DFT results

When NbRu3Al2 (space group Cmmm, no. 65) (ε_[001] = +3.6%, uniaxial) is calculated with PBEsol, the cell length a is 4.239 Å, the length of lattice vector b is 12.62 Å, the lattice constant c is 3.182 Å, the density is 8.785 g/cc, the average distance from each atom to its closest neighbor is 2.624 Å and the shortest Nb–neighbor distance in the first coordination shell is 2.650 Å. We ran PBE on an isolated sheet of ordered GaTe0.5Se0.5 (+1% in-plane biaxial strain) and found that its average distance from each atom to its closest neighbor is 2.547 Å, its vertical distance between the top and bottom atoms is 4.886 Å, its shortest Ga–neighbor distance in the first coordination shell is 2.478 Å and its longest Ga–X distance (X = first-shell neighbor) is 2.671 Å. When TaMoN (space group P3m1) (on the lattice of HfMoN) is calculated with PBEsol, the average distance from each atom to its closest neighbor is 2.150 Å and the mean distance d_avg of the 3 nearest atoms from the Ta site is 2.164 Å. When an isolated sheet of MgI2 (+1.6% in-plane uniaxial strain perpendicular to the shortest lattice vector, other dimensions fixed) is calculated with HSE06@PBE, the CBM depth below vacuum is 2.40 eV. We ran r2SCAN on Tl4HgVO5 (space group Cmcm, no. 63) and found that its magnetic moment per atom is 0.00 Bohr magnetons per atom. We ran HSEsol on TiGe (space group F-43m) and found that its calculated band gap is 0.63 eV. We ran PET-OMat-S+D3(BJ) (machine-learned potential) on rutile GeO2 (space group P42/mnm) and found that its lowest optical phonon frequency at Γ (imaginary shown as negative) is 113.8 1/cm. When LiAlH4 (space group P-43m, no. 215) (+1.5% biaxial strain parallel to (110), zero out-of-plane strain) is calculated with PBEsol, the average distance from each atom to its closest neighbor is 1.674 Å, the shortest Li–neighbor distance in the first coordination shell is 1.870 Å and the longest Li–X distance (X = first-shell neighbor) is 1.870 Å. When HfZrCN (space group P4/mmm, no. 123) is calculated with PET-OMAD-S (machine-learned potential) (remark: without LO-TO splitting), the highest-frequency Γ mode without LO–TO splitting is 571 1/cm. We ran PBEsol on SnWO5 (space group Pm, no. 6) (biaxial ε_∥ = -1.6%, (001) plane) and found that its longest O–X distance (X = first-shell neighbor) is 2.170 Å and its out-of-plane strain normal to (001) is 0.593 %. We ran r2SCAN on BiPd (space group P63/mmc, no. 194) and found that its density of states within about 0.2 eV of the Fermi energy is 0.435 states/eV per atom and its average band velocity magnitude at E_F is 8.956 10⁵ m/s. When anti-CdI2-type Ti2O is calculated with GFN1-xTB (tight binding), the V/N is 12.6 A^3/atom. When an isolated sheet of ordered Hf0.5Zr0.5Se2 is calculated with PBEsol, the valence band maximum below the vacuum level is 5.50 eV. We ran revPBE on Cs2Ge2Cl3Br3 (space group Cm, no. 8) (under +1.5% shear between [001] and [010]) (remark: doubtful: the gap is so narrow that the bands may be inverted) and found that its m_e* is 0.09 m_e. We ran BLYP+D3(BJ) on CuAg7O4 (space group R-3m, no. 166) (biaxial ε_∥ = +1%, (10-10) plane) and found that its V/N is 17.5 A^3/atom. We ran HSE06@PBE on ordered SnS1.5Se0.5 (space group Ima2, no. 46) (biaxial ε_∥ = +0.5%, (001) plane) and found that its calculated band gap is 1.49 eV. When B2NSb (space group P-6m2, no. 187) is calculated with SCAN (remark: doubtful: it includes the strain energy of another functional's geometry), the formation energy is 1.66 eV per atom. When cubic LaAlO3 (at 9 GPa) is calculated with HSE06, the calculated band gap is 5.03 eV. In experiments on LaAlO3 (phase not stated) at ambient pressure, the band gap is 5.8 eV. When Fe5CoNi2B8 (space group Pm) (-2% uniaxial strain along [100]) is calculated with MACE-MPA-0 (machine-learned potential), the E_strained − E_unstrained is 2.024 meV per atom and the stress along the uniaxial loading direction (positive for tension) is -4.231 GPa. We ran LDA on InSb-I and found that its B_0 is 46 GPa. Measurements on it find a bulk modulus of 48 GPa (zincblende, low-temperature limit). When HfSi5N8 (space group I-4, no. 82) is calculated with GFN1-xTB (tight binding), the shear modulus (VRH average) is 66.26 GPa, the Hill-averaged Young's modulus is 178.0 GPa, the single-crystal elastic constant C11 is 252.6 GPa, the single-crystal elastic constant C12 is 170.4 GPa and the single-crystal elastic constant C13 is 152.8 GPa. We ran PBEsol on GeNbO4 (space group R-3m, no. 166) and found that its calculated band gap is 0.00 eV. We ran PBEsol on ZrN (space group P63/mmc, no. 194) and found that its cell length a is 3.165 Å, its lattice constant c is 5.441 Å, its density is 7.404 g/cc, its average distance from each atom to its closest neighbor is 2.278 Å, its shortest N–neighbor distance in the first coordination shell is 2.278 Å and its longest N–X distance (X = first-shell neighbor) is 2.278 Å. Experimentally, ZrN (Fm-3m) has a density of 7.32 g/cm³ (theoretical density). We ran PBE on MoCu5 (space group Cm, no. 8) and found that its density of states within about 0.2 eV of the Fermi energy is 0.573 states/eV per atom. When ZnIn2Te4 (space group I-4) is calculated with PET-OMat-S (machine-learned potential), the lowest optical phonon frequency at Γ (imaginary shown as negative) is 50.09 1/cm. We ran SevenNet-0 (machine-learned potential) on In5AlSb6 (space group Cm, no. 8) and found that its lowest optical phonon frequency at Γ (imaginary shown as negative) is 36.41 1/cm. When TaWCN (space group Pmm2, no. 25) is calculated with PBEsol (remark: doubtful: it includes the strain energy of another functional's geometry), the formation energy is -0.81 eV per atom. We ran PET-OMat-S (machine-learned potential) on ZnPtF6 (space group R-3) (on the lattice of NiPtF6) and found that its B_0 is 42 GPa. We ran r2SCAN on HfV5CN5 (space group P3m1) (-3.6% biaxial strain in the (0001) plane) and found that its out-of-plane strain normal to (0001) is 2.313 %. We ran PBEsol on Mn5CdSe (space group P4/mmm, no. 123) (biaxial ε_∥ = +0.8%, (001) plane) and found that its magnetic moment per atom is 0.00 Bohr magnetons per atom. We ran LDA on Si2GeO6 (space group C222) (+2% biaxial strain in the (010) plane, other dimensions held) and found that its m_e* is 0.54 m_e. When Ag2TaNbO6 (space group R3) is calculated with PBEsol, the V/N is 12.0 A^3/atom.